First-principles data

Formula  System  Method  Remark  d_TS(Mo-F), breaking bond [Å]  Absolute value of the transition-state imaginary frequency, frozen slab [cm^-1]  Total net Bader charge of the adsorbed species in the TS geometry [e]  Zero-point energy contribution to the forward activation barrier [eV]
bond cleavage in Mo(NH)F3* yielding Mo(NH)F2* and F* on the Mo/N-terminated (001) facet of β-phase Mo2N  -  rev-vdW-DF2  -  3.45  49  -1.43  -0.02
the reaction MoF6* → MoF5* + F* on Mo(321) precovered with 10.8 H per nm²  1.11 nm² cell  rev-vdW-DF2  further bonds break past the saddle  2.55  47  -1.77  -0.01